According to LDA, a sheet of Hf3Zr2S2Se8 (space group Cm) (1-layer slab) has an ionization energy of 5.96 eV.

At the vdW-DF2 level, the (10-10) surface of Y3RuAl3Sn2 (space group P-62m) (12.4 Å film) (remark: doubtful: it includes the strain energy of another functional's geometry) shows a surface energy σ of 0.90 J/m².

According to r²SCAN+rVV10, a neutral vacant C site (Va_C) in dititanium carbide (space group P-3m1) (supercell of 27 atoms) has a DOS near E_F (about ±0.4 eV) of 0.839 states/eV per atom.

According to HSE06, substitutional Ta on the Cu site (Ta_Cu) (site 2 of 2) in famatinite-type Cu3AsSe4 (substitution level 1/15) (remark: doubtful: the run may have ended in a false, metastable or unconverged electronic or spin state) has a DOS near E_F (about ±0.4 eV) of 0.216 states/eV per atom.

According to TASK, substitutional I on the S site (I_S) (site 4 of 4) in bismuth disulfide (space group C2/m) (substitution level 1/24) has a net spin magnetic moment per cell of 1.004 Bohr magnetons and a largest local magnetic moment (spin contribution) of 0.402 Bohr magnetons.

At the HSE06 level, a (001)-oriented surface of Pb2PdCl6 (space group P2_1/c) (4.0-Å-thick slab) shows a computed bandgap energy of 3.27 eV.

According to HSE06, a (010)-oriented surface of SrYAgSTe2 (space group Cmcm) (7.1-Å-thick slab) has an ionization energy of 4.24 eV.

According to LDA, Zn substituting for Cd in CuCd2GaTe4 (space group I-42m) (1 in 8) (remark: doubtful: it includes the strain energy of another functional's geometry) has a substitution energy of 0.02 eV.

At the r²SCAN+rVV10 level, a neutral vacant Nb site (Va_Nb) (site 1 of 5) in TaNb14Rh (space group P4/mmm) (relative to the pure elements, supercell of 32 atoms) shows an energy of formation of 3.50 eV.

At the BEEF-vdW level, a neutral vacant Li site (Va_Li) in LiCaSb (space group Pnma) (relative to the pure elements, supercell of 24 atoms) (remark: doubtful: it includes the strain energy of another functional's geometry) shows an energy of formation of 1.39 eV.

At the r²SCAN+D3(BJ) level, substitutional N on the S site (N_S) (site 1 of 2) in 4Hb-tantalum disulfide (substitution level 1/24) shows a DOS near E_F (about ±0.4 eV) of 0.513 states/eV per atom.

According to HSE03, the (001) surface of RbTiSe2 (space group C2/c) (5.5 Å film) has a largest local magnetic moment (spin contribution) of 0.830 Bohr magnetons.